DFT-HSE06 predicts that O at an interstitial site in amorphous In-Ga-Zn oxide (In:Ga:Zn = 3:1:1 at. ratio) (at a site where it rests at charge 0 as a peroxide ion, with O bonded to Ga at 2.08 Å, In at 2.11 Å, and O bonded to In at 2.18 Å, In at 2.24 Å, In at 2.43 Å) (remark: a learned potential made the glass; not checked against measurements, and a related check on crystals missed; a single hole may be bound too weakly; one site in one model; a lower form of another sort isn't counted) has an effective U parameter (correlation energy) of -0.50 eV.

DD-PBE0 gives interstitial O in amorphous Ga-Zn oxide (Ga:Zn = 1:5) (at a site where it rests at charge 0 as a peroxide ion, with O bonded to Zn at 2.03 Å, Zn at 2.04 Å, and O bonded to Zn at 1.90 Å, Zn at 2.16 Å) (remark: a learned potential made the glass; not checked against measurements, and a related check on crystals missed; a single hole may be bound too weakly; one site in one model) an effective U parameter (correlation energy) of -0.18 eV.

DFT-r2SCAN predicts that a Si dangling bond (backed by three Si) near the interface of HfO2/SiO2 on Si(001) (model 2) (0.8 Å into the Si from interface 1, the upper (001) face of Si against SiO2) (remark: one site in one model; the same calculation in HSE06 failed its lab check) has an effective correlation energy U_eff at charge state 0 of 0.62 eV.

DD-PBE0 gives (O2)_i in a-In2O3 (at a site beside a void where it rests at charge 0 as a triplet O2 molecule, with O bonded to no metal, and O bonded to no metal) (remark: a learned potential made the glass; not checked against measurements, and a related check on crystals missed; one site in one model) an effective U parameter (correlation energy) of 0.44 eV.

DFT-r2SCAN gives a Si dangling bond (backed by three Si, a centre of the Pb family) near the interface of SiO2/Si0.75Ge0.25(110) strained to Si (1.0 Å into the Si0.75Ge0.25 from interface 1) (remark: one site in one model; the same calculation in HSE06 failed its lab check on Si and SiC) an effective correlation energy U_eff at charge state 0 of 0.73 eV.

DFT-r2SCAN gives H interstitial near the Si(001) interface with HfO2 (0.9 Å into the Si from interface 1, the upper (001) face of Si against HfO2, bonded to 1 O at charge +1, bonded to 1 Si at charge -1) (remark: one site in one model; its depth differs with its charge; the same calculation in HSE06 missed its lab check) an effective correlation energy U_eff at charge state 0 of -1.59 eV.

DFT-r2SCAN gives oxygen vacancy near the a-HfO2/a-In3GaZn2O8 interface (2.8 Å into the amorphous In3GaZn2O8 from interface 2, at a site bonded to 3 In + 1 Zn) (remark: one site in one model; a lower structure may be missing; the same calculation in HSE06 missed its lab check) an effective correlation energy U_eff at charge state +1 of -0.06 eV.

DFT-r2SCAN predicts that (O2)_i in a-GaZnO (Ga:Zn = 1:2) (at a site beside a void where it rests at charge 0 as a triplet O2 molecule, with O bonded to no metal, and O bonded to no metal) (remark: a learned potential made the glass; not checked against measurements, and a related check on crystals missed; one site in one model) has an effective U parameter (correlation energy) of -0.11 eV.

DFT-HSE06 gives amorphous gallium zinc oxide (2:1 Ga:Zn) with one O replaced by N (at an O site originally bonded to Ga at 1.85 Å, Ga at 1.90 Å, Ga at 1.90 Å) (remark: a learned potential made the glass; not checked against measurements, and a related check on crystals missed; a single hole may be bound too weakly; one site in one model) an effective U parameter (correlation energy) of -0.49 eV.

DFT-r2SCAN predicts that a Si vacancy near the interface of HfO2/SiO2 on Si0.75Ge0.25(001) strained to Si (1.7 Å into the Si0.75Ge0.25 from interface 1, the upper (001) face of Si0.75Ge0.25 against SiO2, at a site bonded to 1 Ge + 3 Si) (remark: one site in one model; a nearby site is lower; a lower state of another sort isn't counted; includes a wider rearrangement of the stack; not converged with the cell's size; the same calculation in HSE06 missed its lab check) has an effective correlation energy U_eff at charge state -1 of 0.52 eV.

HISS gives oxygen vacancy near the a-HfO2/a-Al2O3 interface (0.5 Å into the amorphous Al2O3 from interface 2, at a site bonded to 2 Al + 1 Hf) (remark: one site in one model; a nearby site is lower; a lower state of another sort isn't counted; not converged with the cell's size; a lower structure may be missing; the same calculation in HSE06 missed its lab check) an effective correlation energy U_eff at charge state +1 of -0.14 eV.

HISS predicts that H interstitial near the nitrided SiO2/4H-SiC interface on the polar faces (1.1 Å into the amorphous SiO2 from interface 1, the Si face, (0001), of 4H-SiC against nitrided SiO2, bonded to 1 C at charge +2, bonded to 1 Si at charge -1) (remark: one site in one model; the same calculation in HSE06 missed its lab check) has an effective correlation energy U_eff at charge state 0 of 0.55 eV.

DFT-r2SCAN gives interstitial O2 in a-InGaZnO with In:Ga:Zn = 10:1:1 (at a site beside a void where it rests at charge 0 as a triplet O2 molecule, with O bonded to In at 2.61 Å, and O bonded to Zn at 2.40 Å) (remark: a learned potential made the glass; not checked against measurements, and a related check on crystals missed; one site in one model; in a larger cell the conduction band may take its electrons) an effective U parameter (correlation energy) of 0.20 eV.

TASK predicts that oxygen vacancy near the a-SiO2/a-InGaZnO4 interface (5.6 Å into the amorphous SiO2 from interface 1, at a site bonded to 2 Si) (remark: one site in one model; not converged with the cell's size; the same calculation in HSE06 missed its lab check) has an effective correlation energy U_eff at charge state +1 of 0.05 eV.

DFT-HSE06 predicts that N on O's site in amorphous In-Ga oxide (In:Ga = 1:1) (at an O site originally bonded to Ga at 1.84 Å, Ga at 1.84 Å, In at 2.18 Å) (remark: a learned potential made the glass; not checked against measurements, and a related check on crystals missed; a single hole may be bound too weakly; one site in one model; includes a lasting rearrangement of the glass) has an effective U parameter (correlation energy) of -0.04 eV.

DFT-HSE06 predicts that interstitial O in amorphous InGaZnO4 (cooled at 3 K/ps) (at a site where it rests at charge 0 as a peroxide ion, with O bonded to Ga at 1.89 Å, Zn at 2.01 Å, Ga at 2.27 Å, and O bonded to Ga at 1.96 Å, Zn at 2.26 Å) (remark: a learned potential made the glass; not checked against measurements, and a related check on crystals missed; a single hole may be bound too weakly; one site in one model) has an effective U parameter (correlation energy) of 0.07 eV.